Computed values

Calculations on defect wurtzite HC2N3(110) surface (3.9 Å thick) with PET-MAD-S 1.6 (machine-learned potential) yield an E_surf of 0.34 J/m2. Calculations on the (110) face of orthorhombic CoNi2Te2 (cobalt nickel telluride) (Ibam) (10.3 Å thick) with r²SCAN yield an E_surf of 1.01 J/m2.